| formula | case | method | remark | bonded O–O distance [Å] | adsorbate–surface O–Ge bond length [Å] | height z (z = 0 at the top heavy atom of the adsorbate-free surface) [Å] |
|---|---|---|---|---|---|---|
| Ge(100)(2×1) with 0.5 ML OH and 0.5 ML H paired on each dimer, with OH confined to one side of the row | O atom (in O2; bonded to O, and to Ge of the surface; one of 2 alike) of reacted O2 (inserted into a surface Ge-Ge bond), surface concentration Γ = 0.78 nm⁻² | r2SCAN+rVV10 | other products may be lower | 1.47 | 1.83 | -0.4 |